We ran ωB97M-V//ωB97X-D3(BJ) on the gas-phase dissociative electron attachment e⁻ + AlCl2(dmp) → AlCl(dmp) + Cl⁻ (dmp: 3-dimethylaminopropyl) (remark: not checked against measurements) and found that its thermochemical threshold E_th(0 K) is 1.97 eV.
When the gas-phase dissociative electron attachment e⁻ + MoCl2I → MoCl2 + I⁻ is calculated with ωB97M-V//ωB97X-D3(BJ) (remark: not checked against measurements), the thermochemical threshold E_th(0 K) is -0.43 eV.
When the gas-phase dissociative ionization e⁻ + HfCl2(OH) → HfCl(OH)⁺ + Cl + 2 e⁻ is calculated with CCSD(T)//ωB97X-D3(BJ) (remark: not checked against measurements), the thermochemical threshold E_th(0 K) is 12.22 eV.
We ran r²SCAN-D4//ωB97X-D3(BJ) on the gas-phase ion-pair formation e⁻ + SnMe3Ph → SnMe3⁺ + Ph⁻ + e⁻ (remark: not checked against measurements) and found that its thermochemical threshold E_th(0 K) is 8.64 eV.
When the gas-phase dissociative ionization e⁻ + InMe3 → InMe2 + CH3⁺ + 2 e⁻ is calculated with PBE0-D3(BJ)//ωB97X-D3(BJ) (remark: not checked against measurements), the thermochemical threshold E_th(0 K) is 12.59 eV.
We ran B2GP-PLYP-D3(BJ)//ωB97X-D3(BJ) on the gas-phase dissociative ionization e⁻ + GeF4 → GeF3⁺ + F + 2 e⁻ (remark: not checked against measurements) and found that its thermochemical threshold E_th(0 K) is 15.36 eV.
When the gas-phase dissociative ionization e⁻ + IrCl(OH) → IrCl + OH⁺ + 2 e⁻ is calculated with ωB97M-V//ωB97X-D3(BJ) (remark: not checked against measurements), the thermochemical threshold E_th(0 K) is 16.75 eV.
We ran PBE0-D3(BJ)//ωB97X-D3(BJ) on the gas-phase ion-pair formation e⁻ + SiMe2(nBu) → SiMe(nBu)⁺ + CH3⁻ + e⁻ (remark: not checked against measurements) and found that its thermochemical threshold E_th(0 K) is 9.78 eV.
When the gas-phase dissociative ionization e⁻ + Pd(allyl)H → Pd(allyl) + H⁺ + 2 e⁻ is calculated with B2GP-PLYP-D3(BJ)//ωB97X-D3(BJ) (remark: not checked against measurements), the thermochemical threshold E_th(0 K) is 16.32 eV.
When the gas-phase dissociative electron attachment e⁻ + BH2(vinyl) → BH(vinyl)⁻ (rearranged) + H is calculated with PBE0-D3(BJ)//ωB97X-D3(BJ) (remark: not checked against measurements), the thermochemical threshold E_th(0 K) is 2.04 eV.
We ran ωB97M-V//ωB97X-D3(BJ) on the gas-phase dissociative electron attachment e⁻ + ZrCl3(NMe2) → ZrCl2(NMe2)⁻ + Cl (remark: not checked against measurements) and found that its thermochemical threshold E_th(0 K) is 4.17 eV.
When Br⁺ fragment ion production via e⁻ + PtBr₂(CO)₂ → PtBr(CO)₂ + Br⁺ + 2e⁻ in the gas phase is calculated with PBE0-D3(BJ)//ωB97X-D3(BJ) (remark: not checked against measurements), the thermochemical threshold E_th(0 K) is 14.60 eV.